Calculated properties

HfNi2Sb in P63/mmc; LDA; calculated electronic band gap 0.00 eV
ZrSnSe4, 2D sheet, biaxial strain ε_∥ = +1.6%; PBE; calculated electronic band gap 0.00 eV
CdZn2SeTe2 in Cm, +1.2% biaxial strain in the (010) plane; revTPSS; calculated electronic band gap 0.78 eV
Ga2Pt in P4/mmm, no. 123; PBEsol; calculated electronic band gap 0.00 eV [lab value: Ga2Pt (CaF2 type, Fm-3m): band gap 0 eV (a metal, no gap)]
WMoS2Te2 in P-6m2, no. 187; PBE; calculated electronic band gap 0.00 eV
BaPb2C2O6F2 in R-3m, no. 166, under biaxial strain of -2.25% in the (10-10) plane, other dimensions fixed; HSE06@PBE; calculated electronic band gap 5.19 eV
MoReS4, sheet, +2% biaxial strain in its plane; LDA; calculated electronic band gap 0.00 eV
wurtzite SiC; revTPSS; calculated electronic band gap 2.11 eV [lab value: band gap 3.3 eV (2H, indirect)]
VGe2Sb in R3m, no. 160, under biaxial strain of +1.6% in the (0001) plane, other dimensions fixed; PBEsol; calculated electronic band gap 0.00 eV
Na2SnGeCl6 in P4/mmm, no. 123, at a pressure of 8 GPa; optB88-vdW; calculated electronic band gap 0.00 eV
ZrTiPd2Sn2 in P-4m2, no. 115; HSE06; calculated electronic band gap 0.75 eV
cubic SrSnO3; PBE0@PBE; calculated electronic band gap 3.86 eV [lab value: SrSnO3 (Pnma): band gap 3.93 eV]